Br₄I₂Rb₂Te (I4/m, No. 87); r2SCAN+rVV10; calculated minimum direct energy gap: 2.25 eV; calculated band gap including spin-orbit coupling: 1.75 eV
BiNa₂NpSe₄ (P2/m, No. 10); HSE06; calculated minimum direct energy gap: 1.60 eV
BaO₈P₂Si (C2/m, No. 12); GW (G0W0@r2SCAN); calculated minimum direct energy gap: 8.89 eV; QP renormalization factor Z_VBM: 0.82; Z factor at the conduction band edge: 0.88; calculated band gap including spin-orbit coupling: 8.82 eV; calculated smallest direct gap including spin–orbit coupling (SOC): 8.89 eV
C₂₀H₁₆CoN₆O₁₀ (P1̄, No. 2); HSE06; calculated minimum direct energy gap: 3.95 eV
TlYBr4 (C2/m); HSE06; calculated minimum direct energy gap: 3.66 eV; calculated band gap including spin-orbit coupling: 3.50 eV; calculated smallest direct gap including spin–orbit coupling (SOC): 3.60 eV
BiCa₂Cl₈K (P2/m, No. 10); HSE06; calculated minimum direct energy gap: 4.60 eV; calculated band gap including spin-orbit coupling: 3.66 eV; calculated smallest direct gap including spin–orbit coupling (SOC): 3.68 eV
As₂SrTh (R3̄m, No. 166); r2SCAN+rVV10; calculated minimum direct energy gap: 0.95 eV; calculated band gap including spin-orbit coupling: 0.53 eV
C16H17ClO2Sn (Cc); HSE06; calculated minimum direct energy gap: 5.45 eV; calculated band gap including spin-orbit coupling: 5.42 eV; calculated smallest direct gap including spin–orbit coupling (SOC): 5.44 eV
As₂CsO₈Pu (P3̄, No. 147); r2SCAN; calculated minimum direct energy gap: 1.26 eV; calculated band gap including spin-orbit coupling: 1.21 eV
C₁₃H₁₃ClN₂O (P1̄, No. 2); r2SCAN+rVV10; calculated minimum direct energy gap: 2.17 eV
Na3PmTb2Se6 (C2/m); HSE06 (remark: 4f levels left out); calculated minimum direct energy gap: 3.04 eV
La₂O₂Se (P6₃/mmc, No. 194); HSE06; calculated minimum direct energy gap: 3.30 eV; calculated band gap including spin-orbit coupling: 3.06 eV; calculated smallest direct gap including spin–orbit coupling (SOC): 3.16 eV
KAm2NbO6 (C2/m); HSE06; calculated minimum direct energy gap: 3.01 eV
KLi2SbI6 (R-3); HSE06; calculated minimum direct energy gap: 3.37 eV; calculated band gap including spin-orbit coupling: 2.98 eV; calculated smallest direct gap including spin–orbit coupling (SOC): 3.04 eV
MgO₆PdSr₃ (R3̄c, No. 167); HSE06; calculated minimum direct energy gap: 4.04 eV; calculated band gap including spin-orbit coupling: 3.99 eV
AuBa₂P (R3m, No. 160); HSE06; calculated minimum direct energy gap: 1.32 eV; calculated band gap including spin-orbit coupling: 1.18 eV; calculated smallest direct gap including spin–orbit coupling (SOC): 1.27 eV